formula	space group	functional	result
La2Zn2In	Cmmm	DFT (r2SCAN)	magnetic moment at the La site 0.11 μB
V3Cr2	I4/mmm	DFT (r2SCAN)	magnetic moment at the Cr site 1.31 μB